| compound | space group | case | theory | remark | result |
|---|---|---|---|---|---|
| YHf5N6(010) | C2/m | slab thickness = 9.6 Å | r²SCAN+SOC | - | DOS near EF (about ±0.2 eV) 0.423 states/eV per atom |
| HfPo(001) | Fm-3m | slab thickness = 5.9 Å | r²SCAN+SOC | doubtful | DOS near EF (about ±0.2 eV) 0.814 states/eV per atom |
| FeCo3 | R-3m | - | HSE06 | - | calculated band gap 0.00 eV |
| IrRh2Pt | R-3m | (11-20) surface, 4.1 Å film | GGA-PBEsol | - | γ_surf 2.88 J/m² |
| BaPbOsO6 | P312 | neutral lead self-interstitial, 27 atoms per supercell, pure elements as reference | GGA-PBEsol | - | E_form -0.19 eV |
| Hf4FeSi(110) | P4/mcc | slab thickness = 9.0 Å | r²SCAN+rVV10 | - | work function 3.35 eV |
| CuIrGeS4 | Imma | neutral sulfur antisite on the iridium site, periodic cell with 28 atoms | r²SCAN | - | mean outward displacement of first-shell atoms from the defect site 0.117 Å; largest atomic shift in the host crystal 0.159 Å |
| Ti6Pb2O | P-3m1 | Bi substituting for Pb, 1 in 6 | rMS-RPBEl | - | DOS near EF (about ±0.4 eV) 0.976 states/eV per atom |
| Zr2VAl3 | R-3m | germanium-for-aluminum substitution, site fraction 1/12 | r²SCAN | - | substitution energy -0.25 eV |
| Si3GeS4 | C2 | - | SevenNet-l3i5 (machine-learned potential) | doubtful: it includes the strain energy of another functional's geometry | ΔHf -0.37 eV per atom |
| Hf2TiSi2 | P4/mbm | - | PET-OMat-S (machine-learned potential) | - | ΔHf -0.80 eV per atom |
| AgCuHgSiSe4 | I-4 | indium-for-mercury substitution, site fraction 1/4 | LC-ωPBE | doubtful: the run may have ended in a false, metastable or unconverged electronic or spin state | calculated largest gap near EF 1.159 eV; calculated gap between the highest occupied and lowest unoccupied levels 0.000 eV; total spin magnetic moment of the cell 0.500 Bohr magnetons; maximum local spin moment 0.154 Bohr magnetons |